Simulation summary

Crystal; System; Theory; Remark; Result
vitreous Si4O5N2; reaction Si-N + H2O → Si-OH + H-N of one molecule with one Si-N bond, mean over 3 typical bonds; PBE0-D3(BJ) on r2SCAN+rVV10 geometries; "barely checked against measurements; a learned potential made the glass; probably about 0.2 eV too low, to judge by coupled cluster on molecules; at some sites the attacked bond doesn't fully break; at some sites a higher saddle may lie on the way; at some sites it includes the molecule's move from another atom, where it may react more easily"; activation barrier (from the molecule's lowest state beside the bond) 1.91 eV
otherwise clean Si0.5Ge0.5(001)-2×1, strained to the lattice of Si (−2.0%); reaction Cl* + H* → HCl(g) (recombinative desorption) at the two atoms of one dimer (Si-Cl and Ge-H), 2.36 nm² cell; RPBE//r2SCAN+rVV10; "r2SCAN+rVV10 missed its lab check on barriers; no saddle was found; one random arrangement of the alloy"; "activation barrier 1.82 eV; overall barrier (largest rise from any state to a later one, desorption included) 2.00 eV"